Relaxed structures from a DFT study of the reaction N-Si(SiCl3)(NH2)2* + NH3 → N-Si(NH2)3* + SiHCl3 (co-reactant's ligand exchange; following N-H* + Si2Cl6 → N-Si(SiCl3)Cl2* + HCl and then N-Si(SiCl3)Cl2* + NH3 → N-Si(SiCl3)Cl(NH2)* + HCl and then N-Si(SiCl3)Cl(NH2)* + NH3 → N-Si(SiCl3)(NH2)2* + HCl; the grafted Si is bonded to one NH of the surface; SiCl3 = trichlorosilyl) on β-Si3N4(0001) with 6.0 NH2 and 6.0 NH per nm²

They can include metastable forms, forms that only their symmetry keeps from distorting, and reference structures, such as a clean host or a free molecule. Many lattices were held, and may come from another functional. Learned potentials proposed many of the starting structures, and made any amorphous part.

A slab (4 Cl, 46 H, 70 N and 47 Si atoms), relaxed in r2SCAN+rVV10 with the first 60 atoms held:
167
Lattice="13.1581 0 0 -6.5791 11.3953 0 0 0 25" pbc="T T F"
H 10.907 0.976 6
H 6.859 1.361 6
H 1.971 1.461 6
H 4.328 4.775 6
H 0.28 5.159 6
H 8.55 5.26 6
H -2.251 8.573 6
H 6.859 8.958 6
H 1.971 9.058 6
H 4.546 1.866 6.36
H -0.657 2.727 6.36
H 9.268 3.005 6.359
H -2.033 5.664 6.36
H 5.922 6.525 6.36
H 2.69 6.803 6.359
H 4.546 9.463 6.36
H -0.657 10.323 6.36
H -3.89 10.602 6.359
N 8.772 0 7.197
Si 10.487 0.212 7.197
Si 7.731 1.378 7.197
Si 1.52 2.207 7.197
N -0.203 2.392 7.197
N 4.609 2.426 7.197
N 8.752 2.779 7.197
N 2.193 3.798 7.197
Si 3.908 4.011 7.197
Si 1.152 5.177 7.197
Si 8.099 6.006 7.197
N -1.97 6.225 7.197
N 6.376 6.19 7.197
N 2.173 6.577 7.197
N -4.386 7.597 7.197
Si -2.672 7.809 7.197
Si 7.731 8.975 7.197
Si 1.52 9.804 7.197
N -0.203 9.989 7.197
N 4.609 10.023 7.197
N -4.406 10.375 7.197
N 4.386 0 8.649
N 10.985 1.02 8.649
N 1.97 1.372 8.649
N 6.782 1.406 8.649
Si 5.059 1.591 8.649
Si -1.152 2.42 8.649
Si 9.251 3.586 8.649
N -2.193 3.798 8.649
N 4.406 4.818 8.649
N 0.203 5.205 8.649
N 8.549 5.171 8.649
Si -1.52 5.39 8.649
Si 5.427 6.218 8.649
Si 2.672 7.384 8.649
N 4.386 7.597 8.649
N -2.173 8.617 8.649
N 1.97 8.969 8.649
N 6.782 9.003 8.649
Si 5.059 9.188 8.649
Si -1.152 10.017 8.649
Si -3.908 11.183 8.649
Si 10.491 0.2 10.1
Si 7.737 1.385 10.102
Si 1.504 2.209 10.102
N -0.221 2.392 10.096
N 4.618 2.413 10.095
N 8.761 2.789 10.097
N 2.192 3.799 10.129
Si 3.913 3.997 10.102
Si 1.159 5.189 10.101
Si 8.087 6.011 10.099
N -1.962 6.212 10.094
N 6.361 6.19 10.094
N 2.183 6.591 10.096
N -4.385 7.6 10.126
Si -2.665 7.799 10.101
Si 7.74 8.99 10.1
Si 1.505 9.802 10.103
N -0.219 9.986 10.095
N 4.617 10.01 10.096
N -4.4 10.392 10.094
N 2.193 11.391 10.125
Si 9.246 3.609 11.549
N 4.385 0.003 11.642
N 10.983 1.004 11.553
N 1.952 1.38 11.555
N 6.796 1.408 11.554
Si 5.08 1.588 11.557
Si -1.165 2.407 11.558
N -2.193 3.801 11.65
N 4.409 4.8 11.555
N 0.217 5.226 11.556
N 8.54 5.186 11.553
Si -1.504 5.388 11.555
Si 5.416 6.202 11.554
Si 2.672 7.399 11.555
N 4.389 7.597 11.649
N -2.168 8.6 11.554
N 1.947 8.969 11.566
N 6.798 9.016 11.554
Si 5.08 9.184 11.554
Si -1.168 10.008 11.554
Si -3.912 11.203 11.554
N -0.157 2.423 12.937
N 4.58 2.454 12.943
N 8.718 2.744 12.923
N 6.42 6.213 12.937
N -2.018 6.257 12.934
N -0.166 10.023 12.937
N 4.57 10.055 12.934
N -4.403 10.327 12.934
Si 10.469 0.224 13.017
Si 7.711 1.369 13.029
Si 1.539 2.21 13.021
Si 3.903 4.019 13.022
Si 1.144 5.159 13.019
Si 8.113 6.015 13.013
N 2.194 6.52 12.951
Si -2.682 7.83 13.019
Si 7.728 8.966 13.017
Si 1.525 9.828 13.013
N 8.767 0.01 13.15
N 2.195 3.8 13.174
N -4.386 7.598 13.174
H 4.173 1.821 13.633
H -0.49 3.097 13.628
H -2.38 5.619 13.64
H 3 6.376 13.569
H 6.082 6.895 13.618
H -3.645 10.28 13.617
H -0.52 10.679 13.634
H 4.238 9.424 13.659
H 9.2 3.057 13.755
H 1.891 7.927 14.224
N 2.104 1.383 14.424
N 4.316 4.944 14.414
N 0.136 5.1 14.42
N 8.628 5.175 14.449
N -2.261 8.733 14.421
N 1.988 8.931 14.435
N 6.738 8.894 14.424
N 11.002 0.911 14.517
H 12.002 1.091 14.524
N 6.772 1.288 14.461
H 1.81 0.427 14.566
H 5.28 5.192 14.58
H -0.496 5.88 14.552
H -1.289 8.931 14.609
H 6.093 9.649 14.615
H 6.084 1.992 14.677
H 8.058 4.384 14.725
H 10.546 1.768 14.807
H 8.731 5.797 15.242
H 7.235 0.902 15.276
H 2.067 1.918 15.282
H 3.829 4.72 15.271
H 0.653 4.927 15.273
H -2.737 8.46 15.271
H 7.213 8.603 15.267
H 3.258 11.276 15.842
Si 1.919 9.322 16.075
N 2.48 10.888 16.386
Cl 4.976 7.455 16.832
Cl 0.021 9.223 16.942
H 2.465 11.234 17.335
Cl 2.157 5.828 17.354
Si 3.013 7.708 17.376
Cl 2.999 8.343 19.326

A slab (3 Cl, 48 H, 71 N and 47 Si atoms), relaxed in r2SCAN+rVV10 with the first 60 atoms held:
169
Lattice="13.1581 0 0 -6.5791 11.3953 0 0 0 25" pbc="T T F"
H 10.907 0.976 6
H 6.859 1.361 6
H 1.971 1.461 6
H 4.328 4.775 6
H 0.28 5.159 6
H 8.55 5.26 6
H -2.251 8.573 6
H 6.859 8.958 6
H 1.971 9.058 6
H 4.546 1.866 6.36
H -0.657 2.727 6.36
H 9.268 3.005 6.359
H -2.033 5.664 6.36
H 5.922 6.525 6.36
H 2.69 6.803 6.359
H 4.546 9.463 6.36
H -0.657 10.323 6.36
H -3.89 10.602 6.359
N 8.772 0 7.197
Si 10.487 0.212 7.197
Si 7.731 1.378 7.197
Si 1.52 2.207 7.197
N -0.203 2.392 7.197
N 4.609 2.426 7.197
N 8.752 2.779 7.197
N 2.193 3.798 7.197
Si 3.908 4.011 7.197
Si 1.152 5.177 7.197
Si 8.099 6.006 7.197
N -1.97 6.225 7.197
N 6.376 6.19 7.197
N 2.173 6.577 7.197
N -4.386 7.597 7.197
Si -2.672 7.809 7.197
Si 7.731 8.975 7.197
Si 1.52 9.804 7.197
N -0.203 9.989 7.197
N 4.609 10.023 7.197
N -4.406 10.375 7.197
N 4.386 0 8.649
N 10.985 1.02 8.649
N 1.97 1.372 8.649
N 6.782 1.406 8.649
Si 5.059 1.591 8.649
Si -1.152 2.42 8.649
Si 9.251 3.586 8.649
N -2.193 3.798 8.649
N 4.406 4.818 8.649
N 0.203 5.205 8.649
N 8.549 5.171 8.649
Si -1.52 5.39 8.649
Si 5.427 6.218 8.649
Si 2.672 7.384 8.649
N 4.386 7.597 8.649
N -2.173 8.617 8.649
N 1.97 8.969 8.649
N 6.782 9.003 8.649
Si 5.059 9.188 8.649
Si -1.152 10.017 8.649
Si -3.908 11.183 8.649
Si 10.491 0.2 10.101
Si 7.737 1.384 10.102
Si 1.504 2.209 10.102
N -0.222 2.392 10.097
N 4.618 2.413 10.095
N 8.76 2.789 10.096
N 2.192 3.799 10.129
Si 3.914 3.997 10.102
Si 1.159 5.189 10.101
Si 8.087 6.012 10.099
N -1.962 6.212 10.095
N 6.362 6.189 10.094
N 2.183 6.59 10.094
N -4.385 7.601 10.127
Si -2.664 7.799 10.103
Si 7.739 8.99 10.101
Si 1.505 9.802 10.102
N -0.219 9.987 10.095
N 4.618 10.01 10.096
N -4.4 10.392 10.094
N 2.193 11.391 10.125
Si 9.246 3.608 11.548
N 4.384 0.003 11.643
N 10.982 1.003 11.556
N 1.952 1.379 11.555
N 6.796 1.41 11.553
Si 5.079 1.588 11.556
Si -1.166 2.405 11.56
N 4.411 4.799 11.556
N 0.217 5.226 11.556
N 8.542 5.186 11.552
Si -1.504 5.388 11.556
Si 5.417 6.202 11.554
Si 2.673 7.398 11.552
N 4.39 7.597 11.647
N -2.168 8.6 11.556
N 1.948 8.967 11.561
N 6.798 9.016 11.555
Si 5.08 9.184 11.555
Si -1.166 10.008 11.555
Si -3.912 11.203 11.554
N -2.193 3.801 11.653
N -0.157 2.42 12.94
N 4.581 2.453 12.943
N 8.715 2.744 12.923
N 6.422 6.214 12.936
N -2.017 6.257 12.937
N 2.201 6.514 12.946
N -0.165 10.02 12.936
N 4.569 10.054 12.936
N -4.405 10.329 12.935
Si 10.467 0.221 13.021
Si 7.71 1.366 13.028
Si 1.539 2.209 13.021
Si 3.904 4.018 13.022
Si 1.147 5.157 13.017
Si 8.115 6.016 13.012
Si -2.677 7.833 13.025
Si 7.728 8.966 13.019
Si 1.526 9.82 13.013
N 8.764 0.007 13.15
N 2.197 3.798 13.176
N -4.383 7.6 13.179
H 4.178 1.82 13.635
H -0.49 3.094 13.631
H -2.4 5.619 13.633
H 3.009 6.368 13.561
H 6.084 6.898 13.616
H -3.648 10.287 13.618
H -0.518 10.67 13.639
H 9.237 3.02 13.744
H 4.218 9.424 13.654
H 1.946 7.926 14.205
N 2.104 1.383 14.427
N 4.317 4.941 14.415
N 0.138 5.101 14.418
N 8.635 5.176 14.446
N -2.264 8.728 14.434
N 2.012 8.93 14.422
N 6.736 8.891 14.423
N 10.989 0.907 14.525
H 11.985 1.106 14.538
N 6.77 1.289 14.46
H -0.517 5.866 14.523
H 1.795 0.432 14.575
H 5.28 5.194 14.583
H 6.076 9.632 14.612
H 6.096 2.006 14.678
H 8.088 4.361 14.699
H -1.309 8.968 14.664
H 10.514 1.747 14.834
H 8.698 5.794 15.247
H 7.242 0.904 15.272
H 2.059 1.925 15.28
H 3.825 4.724 15.271
H 0.655 4.956 15.277
H -2.798 8.508 15.264
H 7.197 8.588 15.27
H 3.124 11.265 15.866
Si 1.79 9.322 16.057
N 2.335 10.902 16.407
N 0.173 9.229 16.643
H -0.25 8.33 16.826
Cl 4.953 7.441 16.884
H -0.152 9.916 17.31
Cl 2.108 5.855 17.397
Si 2.973 7.749 17.351
H 2.421 11.172 17.378
Cl 2.934 8.417 19.305

A slab (3 Cl, 48 H, 71 N and 47 Si atoms), relaxed in r2SCAN+rVV10 with the first 60 atoms held:
169
Lattice="13.1581 0 0 -6.5791 11.3953 0 0 0 25" pbc="T T F"
H 10.907 0.976 6
H 6.859 1.361 6
H 1.971 1.461 6
H 4.328 4.775 6
H 0.28 5.159 6
H 8.55 5.26 6
H -2.251 8.573 6
H 6.859 8.958 6
H 1.971 9.058 6
H 4.546 1.866 6.36
H -0.657 2.727 6.36
H 9.268 3.005 6.359
H -2.033 5.664 6.36
H 5.922 6.525 6.36
H 2.69 6.803 6.359
H 4.546 9.463 6.36
H -0.657 10.323 6.36
H -3.89 10.602 6.359
N 8.772 0 7.197
Si 10.487 0.212 7.197
Si 7.731 1.378 7.197
Si 1.52 2.207 7.197
N -0.203 2.392 7.197
N 4.609 2.426 7.197
N 8.752 2.779 7.197
N 2.193 3.798 7.197
Si 3.908 4.011 7.197
Si 1.152 5.177 7.197
Si 8.099 6.006 7.197
N -1.97 6.225 7.197
N 6.376 6.19 7.197
N 2.173 6.577 7.197
N -4.386 7.597 7.197
Si -2.672 7.809 7.197
Si 7.731 8.975 7.197
Si 1.52 9.804 7.197
N -0.203 9.989 7.197
N 4.609 10.023 7.197
N -4.406 10.375 7.197
N 4.386 0 8.649
N 10.985 1.02 8.649
N 1.97 1.372 8.649
N 6.782 1.406 8.649
Si 5.059 1.591 8.649
Si -1.152 2.42 8.649
Si 9.251 3.586 8.649
N -2.193 3.798 8.649
N 4.406 4.818 8.649
N 0.203 5.205 8.649
N 8.549 5.171 8.649
Si -1.52 5.39 8.649
Si 5.427 6.218 8.649
Si 2.672 7.384 8.649
N 4.386 7.597 8.649
N -2.173 8.617 8.649
N 1.97 8.969 8.649
N 6.782 9.003 8.649
Si 5.059 9.188 8.649
Si -1.152 10.017 8.649
Si -3.908 11.183 8.649
Si 10.494 0.201 10.103
Si 7.738 1.389 10.104
Si 1.504 2.209 10.101
N -0.221 2.392 10.095
N 4.62 2.412 10.097
N 8.759 2.792 10.096
N 2.192 3.799 10.131
Si 3.914 3.997 10.102
Si 1.158 5.189 10.102
Si 8.085 6.006 10.102
N -1.962 6.213 10.094
N 6.36 6.188 10.094
N 2.182 6.589 10.094
N 8.77 7.597 10.127
Si -2.669 7.796 10.099
Si 7.738 8.988 10.1
Si 1.509 9.804 10.101
N -0.217 9.989 10.096
N 4.615 10.009 10.094
N -4.4 10.391 10.094
N 2.194 11.394 10.13
Si -1.172 10.006 11.545
N 4.384 0.003 11.649
N 10.989 1.002 11.558
N 1.953 1.381 11.554
N 6.799 1.414 11.561
Si 5.082 1.589 11.56
Si -1.165 2.408 11.559
Si 9.245 3.603 11.558
N -2.194 3.801 11.649
N 4.411 4.799 11.556
N 0.216 5.228 11.558
N 8.532 5.177 11.556
Si -1.506 5.388 11.557
Si 5.419 6.202 11.555
Si 2.673 7.396 11.551
N 4.389 7.594 11.644
N -2.178 8.604 11.551
N 1.953 8.968 11.557
N 6.793 9.019 11.551
Si 5.074 9.182 11.554
Si -3.914 11.204 11.553
N -0.155 2.427 12.936
N 4.568 2.452 12.943
N 8.746 2.733 12.94
N 6.421 6.217 12.938
N -2.017 6.259 12.938
N 2.196 6.519 12.947
N -0.159 9.995 12.922
N 4.551 10.045 12.931
N -4.411 10.33 12.931
Si 10.477 0.229 13.027
Si 7.731 1.368 13.033
Si 1.538 2.213 13.019
Si 3.902 4.022 13.022
Si 1.145 5.16 13.02
Si 8.115 6.009 13.02
Si -2.689 7.829 13.015
Si 7.721 8.967 13.013
Si 1.536 9.812 13.01
N 2.196 3.802 13.179
N 8.766 7.602 13.174
N 2.187 11.389 13.168
H 4.151 1.825 13.631
H 9.489 2.698 13.641
H -0.495 3.101 13.624
H -2.449 5.627 13.616
H 3 6.385 13.57
H 6.08 6.899 13.618
H 4.2 9.414 13.648
H -3.66 10.298 13.621
H -0.628 10.415 13.714
H 1.885 7.925 14.236
N 10.92 1.115 14.432
N 2.103 1.38 14.425
N 4.326 4.943 14.417
N 0.138 5.1 14.419
N 8.684 5.187 14.428
N -2.275 8.729 14.431
N 1.996 8.929 14.431
N 6.728 8.903 14.418
H 11.9 1.341 14.532
N 6.882 1.468 14.537
H -0.559 5.826 14.516
H 1.767 0.436 14.563
H 6.206 2.223 14.571
H 8.379 4.237 14.588
H 5.295 5.178 14.576
H 6.073 9.651 14.593
H -1.315 8.857 14.719
H 6.431 0.638 14.902
H -2.854 8.518 15.234
H 10.54 0.709 15.282
H 2.032 1.922 15.278
H 3.848 4.706 15.276
H 0.635 4.944 15.286
H 8.649 5.733 15.279
H 7.191 8.612 15.268
H 8.456 0.337 15.872
Si 1.795 9.374 16.056
N 2.299 10.971 16.403
H -0.226 8.195 16.511
N 0.155 9.133 16.564
Cl 5.033 7.6 16.973
Cl 2.164 6.054 17.403
Si 3.056 7.928 17.41
H -0.132 9.556 17.438
H 2.383 11.232 17.376
Cl 2.973 8.601 19.359

A slab (3 Cl, 48 H, 71 N and 47 Si atoms), relaxed in r2SCAN+rVV10 with the first 60 atoms held:
169
Lattice="13.1581 0 0 -6.5791 11.3953 0 0 0 25" pbc="T T F"
H 10.907 0.976 6
H 6.859 1.361 6
H 1.971 1.461 6
H 4.328 4.775 6
H 0.28 5.159 6
H 8.55 5.26 6
H -2.251 8.573 6
H 6.859 8.958 6
H 1.971 9.058 6
H 4.546 1.866 6.36
H -0.657 2.727 6.36
H 9.268 3.005 6.359
H -2.033 5.664 6.36
H 5.922 6.525 6.36
H 2.69 6.803 6.359
H 4.546 9.463 6.36
H -0.657 10.323 6.36
H -3.89 10.602 6.359
N 8.772 0 7.197
Si 10.487 0.212 7.197
Si 7.731 1.378 7.197
Si 1.52 2.207 7.197
N -0.203 2.392 7.197
N 4.609 2.426 7.197
N 8.752 2.779 7.197
N 2.193 3.798 7.197
Si 3.908 4.011 7.197
Si 1.152 5.177 7.197
Si 8.099 6.006 7.197
N -1.97 6.225 7.197
N 6.376 6.19 7.197
N 2.173 6.577 7.197
N -4.386 7.597 7.197
Si -2.672 7.809 7.197
Si 7.731 8.975 7.197
Si 1.52 9.804 7.197
N -0.203 9.989 7.197
N 4.609 10.023 7.197
N -4.406 10.375 7.197
N 4.386 0 8.649
N 10.985 1.02 8.649
N 1.97 1.372 8.649
N 6.782 1.406 8.649
Si 5.059 1.591 8.649
Si -1.152 2.42 8.649
Si 9.251 3.586 8.649
N -2.193 3.798 8.649
N 4.406 4.818 8.649
N 0.203 5.205 8.649
N 8.549 5.171 8.649
Si -1.52 5.39 8.649
Si 5.427 6.218 8.649
Si 2.672 7.384 8.649
N 4.386 7.597 8.649
N -2.173 8.617 8.649
N 1.97 8.969 8.649
N 6.782 9.003 8.649
Si 5.059 9.188 8.649
Si -1.152 10.017 8.649
Si -3.908 11.183 8.649
Si 10.492 0.2 10.101
Si 7.737 1.384 10.101
Si 1.504 2.209 10.102
N -0.221 2.392 10.097
N 4.617 2.413 10.095
N 8.76 2.789 10.096
N 2.192 3.799 10.129
Si 3.913 3.998 10.102
Si 1.159 5.189 10.101
Si 8.087 6.012 10.099
N -1.962 6.212 10.094
N 6.361 6.189 10.094
N 2.183 6.591 10.095
N -4.385 7.6 10.127
Si -2.664 7.799 10.101
Si 7.739 8.99 10.101
Si 1.506 9.801 10.104
N -0.219 9.986 10.094
N 4.619 10.009 10.097
N -4.399 10.391 10.094
N 2.193 11.391 10.124
Si 9.245 3.608 11.548
N 4.385 0.003 11.642
N 10.983 1.002 11.556
N 1.952 1.379 11.555
N 6.795 1.41 11.552
Si 5.079 1.588 11.556
Si -1.165 2.404 11.56
N 4.411 4.798 11.556
N 0.217 5.224 11.556
N 8.541 5.186 11.553
Si -1.503 5.386 11.554
Si 5.416 6.202 11.554
Si 2.672 7.399 11.555
N 4.389 7.596 11.648
N -2.167 8.601 11.555
N 1.948 8.968 11.565
N 6.799 9.017 11.556
Si 5.08 9.183 11.556
Si -1.166 10.009 11.553
Si -3.911 11.203 11.553
N -2.194 3.799 11.652
N -0.157 2.421 12.939
N 4.582 2.453 12.943
N 8.714 2.745 12.924
N 6.421 6.216 12.936
N -2.018 6.254 12.935
N 2.196 6.516 12.947
N -0.165 10.025 12.934
N 4.569 10.052 12.937
N -4.401 10.327 12.934
Si 10.469 0.22 13.022
Si 7.711 1.365 13.025
Si 1.539 2.208 13.021
Si 3.904 4.017 13.023
Si 1.147 5.157 13.017
Si 8.114 6.015 13.013
Si -2.679 7.829 13.018
Si 7.729 8.967 13.019
Si 1.528 9.822 13.019
N 8.766 0.009 13.145
N 2.197 3.797 13.175
N -4.382 7.599 13.18
H 4.181 1.82 13.637
H -0.49 3.095 13.63
H -2.401 5.616 13.631
H 2.999 6.382 13.571
H 6.083 6.897 13.617
H -3.648 10.292 13.622
H -0.518 10.686 13.627
H 9.249 3.01 13.741
H 4.221 9.424 13.659
H 1.904 7.94 14.235
N 2.102 1.38 14.427
N 4.318 4.937 14.416
N 0.137 5.098 14.417
N 8.635 5.176 14.447
N -2.243 8.72 14.431
N 1.992 8.943 14.441
N 6.741 8.895 14.426
N 10.993 0.904 14.524
H 11.988 1.106 14.538
N 6.769 1.281 14.46
H -0.512 5.867 14.529
H 1.786 0.431 14.573
H 5.279 5.193 14.585
H -1.263 8.893 14.614
H 6.078 9.635 14.612
H 6.111 2.014 14.678
H 8.095 4.356 14.695
H 10.514 1.736 14.847
H 8.689 5.792 15.249
H 7.275 0.932 15.269
H 2.053 1.922 15.281
H 3.822 4.728 15.272
H 0.655 4.947 15.275
H -2.727 8.431 15.271
H 7.208 8.601 15.273
H 3.095 11.269 15.87
Si 1.735 9.335 16.081
N 2.281 10.924 16.381
H -0.48 10.018 16.708
Cl 4.851 7.492 16.767
N 0.174 9.251 16.78
H -0.29 8.376 16.97
H 2.289 11.241 17.34
Cl 2.055 5.85 17.405
Si 2.903 7.751 17.372
Cl 2.974 8.365 19.334

A slab (3 Cl, 48 H, 71 N and 47 Si atoms), relaxed in r2SCAN+rVV10 with the first 60 atoms held:
169
Lattice="13.1581 0 0 -6.5791 11.3953 0 0 0 27.5" pbc="T T F"
H 10.907 0.976 6
H 6.859 1.361 6
H 1.971 1.461 6
H 4.328 4.775 6
H 0.28 5.159 6
H 8.55 5.26 6
H -2.251 8.573 6
H 6.859 8.958 6
H 1.971 9.058 6
H 4.546 1.866 6.36
H -0.657 2.727 6.36
H 9.268 3.005 6.359
H -2.033 5.664 6.36
H 5.922 6.525 6.36
H 2.69 6.803 6.359
H 4.546 9.463 6.36
H -0.657 10.323 6.36
H -3.89 10.602 6.359
N 8.772 0 7.197
Si 10.487 0.212 7.197
Si 7.731 1.378 7.197
Si 1.52 2.207 7.197
N -0.203 2.392 7.197
N 4.609 2.426 7.197
N 8.752 2.779 7.197
N 2.193 3.798 7.197
Si 3.908 4.011 7.197
Si 1.152 5.177 7.197
Si 8.099 6.006 7.197
N -1.97 6.225 7.197
N 6.376 6.19 7.197
N 2.173 6.577 7.197
N -4.386 7.597 7.197
Si -2.672 7.809 7.197
Si 7.731 8.975 7.197
Si 1.52 9.804 7.197
N -0.203 9.989 7.197
N 4.609 10.023 7.197
N -4.406 10.375 7.197
N 4.386 0 8.649
N 10.985 1.02 8.649
N 1.97 1.372 8.649
N 6.782 1.406 8.649
Si 5.059 1.591 8.649
Si -1.152 2.42 8.649
Si 9.251 3.586 8.649
N -2.193 3.798 8.649
N 4.406 4.818 8.649
N 0.203 5.205 8.649
N 8.549 5.171 8.649
Si -1.52 5.39 8.649
Si 5.427 6.218 8.649
Si 2.672 7.384 8.649
N 4.386 7.597 8.649
N -2.173 8.617 8.649
N 1.97 8.969 8.649
N 6.782 9.003 8.649
Si 5.059 9.188 8.649
Si -1.152 10.017 8.649
Si -3.908 11.183 8.649
Si 10.492 0.2 10.102
Si 7.738 1.384 10.101
Si 1.504 2.209 10.102
N -0.221 2.391 10.097
N 4.617 2.413 10.095
N 8.76 2.789 10.096
N 2.192 3.799 10.129
Si 3.913 3.997 10.101
Si 1.159 5.189 10.101
Si 8.086 6.012 10.099
N -1.963 6.212 10.094
N 6.361 6.19 10.094
N 2.183 6.59 10.095
N -4.385 7.601 10.127
Si -2.665 7.799 10.101
Si 7.739 8.99 10.101
Si 1.506 9.802 10.103
N -0.219 9.987 10.094
N 4.618 10.01 10.097
N -4.399 10.391 10.094
N 2.193 11.391 10.124
Si 9.245 3.609 11.548
N 4.385 0.003 11.643
N 10.983 1.002 11.556
N 1.952 1.379 11.555
N 6.795 1.411 11.551
Si 5.079 1.588 11.556
Si -1.166 2.404 11.56
N 4.411 4.799 11.555
N 0.217 5.225 11.555
N 8.541 5.186 11.552
Si -1.504 5.386 11.554
Si 5.416 6.203 11.554
Si 2.671 7.399 11.555
N 4.389 7.596 11.648
N -2.167 8.601 11.554
N 1.948 8.968 11.564
N 6.798 9.017 11.556
Si 5.079 9.183 11.556
Si -1.165 10.009 11.554
Si -3.911 11.203 11.553
N -2.194 3.8 11.652
N -0.157 2.421 12.94
N 4.582 2.454 12.943
N 8.714 2.746 12.924
N 6.421 6.215 12.937
N -2.018 6.254 12.935
N 2.196 6.516 12.946
N -0.164 10.024 12.935
N 4.569 10.052 12.937
N -4.401 10.326 12.934
Si 10.469 0.22 13.023
Si 7.711 1.366 13.024
Si 1.539 2.209 13.02
Si 3.904 4.019 13.022
Si 1.146 5.157 13.016
Si 8.114 6.015 13.012
Si -2.68 7.829 13.017
Si 7.728 8.966 13.019
Si 1.529 9.822 13.018
N 8.766 0.01 13.144
N 2.197 3.797 13.172
N -4.383 7.599 13.177
H 4.181 1.822 13.637
H -0.49 3.094 13.631
H -2.402 5.617 13.631
H 2.999 6.382 13.57
H 6.083 6.898 13.617
H -3.648 10.291 13.621
H -0.516 10.687 13.627
H 9.249 3.01 13.741
H 4.22 9.424 13.659
H 1.908 7.94 14.234
N 2.102 1.381 14.427
N 4.316 4.94 14.415
N 0.138 5.099 14.418
N 8.636 5.177 14.446
N -2.245 8.722 14.43
N 1.996 8.944 14.44
N 6.74 8.894 14.426
N 10.991 0.901 14.527
H 11.987 1.103 14.543
N 6.769 1.281 14.459
H -0.511 5.867 14.529
H 1.788 0.431 14.57
H 5.277 5.196 14.584
H -1.266 8.896 14.613
H 6.077 9.632 14.611
H 6.11 2.014 14.677
H 8.096 4.357 14.695
H 10.511 1.733 14.85
H 8.689 5.794 15.249
H 7.275 0.932 15.268
H 2.049 1.921 15.281
H 3.821 4.729 15.271
H 0.657 4.95 15.276
H -2.729 8.431 15.27
H 7.208 8.601 15.273
H 3.092 11.27 15.872
Si 1.731 9.337 16.079
N 2.276 10.926 16.381
H -0.483 10.023 16.701
Cl 4.849 7.505 16.781
N 0.167 9.253 16.769
H -0.299 8.379 16.957
H 2.283 11.242 17.342
Cl 2.057 5.855 17.418
Si 2.898 7.759 17.378
Cl 2.958 8.384 19.337
